- monoclinic Y2CaTe4 (P2/m), (110) slab: r²SCAN specific surface energy 0.46 J/m2
- NaSr5Tl6 (Immm): r²SCAN magnetization M 0.00 μB/atom